First-principles data

WSeTe, ultrathin sheet; DFT (PBEsol); average nearest-neighbor distance ⟨d_NN⟩ 2.631 Å; vertical distance between the top and bottom atoms 4.194 Å; a-axis lattice constant 3.347 Å; b-axis lattice constant 5.954 Å; average nearest-neighbor distance at the 8-coordinate W site 2.700 Å
Co3Al (space group P-3m1), -3% uniaxial strain along [11-20], other dimensions held; DFT (PBE); average nearest-neighbor distance ⟨d_NN⟩ 2.459 Å; shortest Al–neighbor distance in the first coordination shell 2.489 Å; largest Al–ligand distance in the first coordination shell 2.573 Å
monoclinic Nb2AsP (space group Cm, No. 8), +2% uniaxial strain along [100], other dimensions held; DFT (PBE); average nearest-neighbor distance ⟨d_NN⟩ 2.574 Å; shortest Nb–neighbor distance in the first coordination shell 2.543 Å; largest Nb–ligand distance in the first coordination shell 2.665 Å
cubic ZnCo2Se4 (space group Fd-3m, No. 227), on the lattice of ZnMn2Se4; DFT (PBE); average nearest-neighbor distance ⟨d_NN⟩ 2.514 Å; average nearest-neighbor distance at the 6-coordinate Co site 2.490 Å
trigonal Mo4STe7 (space group P3m1, No. 156), +2.4% biaxial strain in the (0001) plane, other dimensions held; rev-vdW-DF2; average nearest-neighbor distance ⟨d_NN⟩ 2.700 Å; shortest Te–neighbor distance in the first coordination shell 2.738 Å; largest Te–ligand distance in the first coordination shell 2.758 Å
GeSi7 (space group R3m), +2% biaxial strain in the (0001) plane, other dimensions held; DFT-LDA; average nearest-neighbor distance ⟨d_NN⟩ 2.367 Å; shortest Ge–neighbor distance in the first coordination shell 2.402 Å; largest Ge–ligand distance in the first coordination shell 2.404 Å
hexagonal HfTaN2 (space group P-6m2, No. 187), +1.5% uniaxial strain along [0001], other dimensions held; DFT (PBEsol); average nearest-neighbor distance ⟨d_NN⟩ 2.218 Å; shortest N–neighbor distance in the first coordination shell 2.203 Å; largest N–ligand distance in the first coordination shell 2.263 Å
tetragonal Mn6RuPtN2 (space group P4/mmm, No. 123), +2% biaxial strain in the (110) plane, other dimensions held; DFT (PBE) (remark: doubtful); average nearest-neighbor distance ⟨d_NN⟩ 2.117 Å; shortest N–neighbor distance in the first coordination shell 1.964 Å; largest N–ligand distance in the first coordination shell 1.991 Å
C16 Zr2Ni (space group I4/mcm), -4.5% uniaxial strain along [100], other dimensions held; DFT (PBE); average nearest-neighbor distance ⟨d_NN⟩ 2.664 Å; shortest Zr–neighbor distance in the first coordination shell 2.688 Å; largest Zr–ligand distance in the first coordination shell 3.427 Å
cubic ZrLi (space group Pm-3m, No. 221), on the lattice of ZrRu; DFT (PBEsol); average nearest-neighbor distance ⟨d_NN⟩ 2.799 Å; average nearest-neighbor distance at the 8-coordinate Li site 2.799 Å
tetragonal Li3AuO3 (space group P4_2/mnm, No. 136), on the lattice of Li3CuO3; DFT (PBE); average nearest-neighbor distance ⟨d_NN⟩ 1.900 Å; average nearest-neighbor distance at the 4-coordinate Au site 2.017 Å
TaVNb2S8, ultrathin sheet, +2.4% biaxial strain in its plane; DFT (PBE); average nearest-neighbor distance ⟨d_NN⟩ 2.456 Å; vertical distance between the top and bottom atoms 3.022 Å; shortest S–neighbor distance in the first coordination shell 2.432 Å; largest S–ligand distance in the first coordination shell 2.501 Å
monoclinic HfTi5C3N3 (space group Cm, No. 8), +3.6% biaxial strain in the (100) plane, other dimensions held; r2SCAN meta-GGA; average nearest-neighbor distance ⟨d_NN⟩ 2.141 Å; shortest N–neighbor distance in the first coordination shell 2.102 Å; largest N–ligand distance in the first coordination shell 2.276 Å
tetragonal BeTeO4 (space group I-4, No. 82), +3.6% shear strain between [100] and [001]; r2SCAN meta-GGA; average nearest-neighbor distance ⟨d_NN⟩ 1.655 Å; shortest Te–neighbor distance in the first coordination shell 1.816 Å; largest Te–ligand distance in the first coordination shell 1.817 Å
rhombohedral ScRuNi2O6 (space group R3, No. 146); DFT (PBE) (remark: not the ground state; doubtful); average nearest-neighbor distance ⟨d_NN⟩ 1.989 Å; lattice parameter c 14.06 Å
orthorhombic ZnInAlO4 (space group Imma, No. 74), -4.5% uniaxial strain along [010], other dimensions held; r2SCAN meta-GGA; average nearest-neighbor distance ⟨d_NN⟩ 1.946 Å; shortest O–neighbor distance in the first coordination shell 1.885 Å; largest O–ligand distance in the first coordination shell 2.139 Å
monoclinic NbV3O8 (space group P2/m, No. 10), +3.6% shear strain between [100] and [010]; DFT (PBEsol); average nearest-neighbor distance ⟨d_NN⟩ 1.905 Å; shortest O–neighbor distance in the first coordination shell 1.828 Å; largest O–ligand distance in the first coordination shell 2.089 Å
orthorhombic HfTiB2 (space group Pmc2_1, No. 26), +2% uniaxial strain along [100], other dimensions held; DFT (PBEsol); average nearest-neighbor distance ⟨d_NN⟩ 2.137 Å; shortest B–neighbor distance in the first coordination shell 1.867 Å; largest B–ligand distance in the first coordination shell 1.867 Å
MgZnGeO4 (space group I212121), +2.4% uniaxial strain along [010], other dimensions held; DFT (PBE); average nearest-neighbor distance ⟨d_NN⟩ 1.849 Å; shortest Mg–neighbor distance in the first coordination shell 1.997 Å; largest Mg–ligand distance in the first coordination shell 2.003 Å
monoclinic GeSn2S3Se3 (space group Cm, No. 8), on the lattice of ZrSn2S3Se3; r2SCAN+rVV10; average nearest-neighbor distance ⟨d_NN⟩ 2.575 Å; average nearest-neighbor distance at the 6-coordinate Ge site 2.548 Å
hexagonal Ba2Au2CS (space group P-6m2, No. 187), on the lattice of Ba2Ag2CS; r2SCAN meta-GGA; average nearest-neighbor distance ⟨d_NN⟩ 2.722 Å; average nearest-neighbor distance at the 3-coordinate Au site 2.498 Å
orthorhombic NbWSi4 (space group Amm2, No. 38), +2.4% biaxial strain in the (010) plane, other dimensions held; r2SCAN meta-GGA; average nearest-neighbor distance ⟨d_NN⟩ 2.627 Å; shortest Si–neighbor distance in the first coordination shell 2.590 Å; largest Si–ligand distance in the first coordination shell 3.306 Å
hexagonal MnFeGe (space group P6_3/mmc, No. 194), +6.75% shear strain between [1-100] and [0001]; DFT (PBEsol); average nearest-neighbor distance ⟨d_NN⟩ 2.387 Å; shortest Mn–neighbor distance in the first coordination shell 2.486 Å; largest Mn–ligand distance in the first coordination shell 2.729 Å
orthorhombic FeSb (iron monoantimonide) (space group Cmcm, No. 63), -2.4% biaxial strain in the (001) plane, other dimensions held; DFT (PBEsol); average nearest-neighbor distance ⟨d_NN⟩ 2.519 Å; shortest Fe–neighbor distance in the first coordination shell 2.489 Å; largest Fe–ligand distance in the first coordination shell 2.550 Å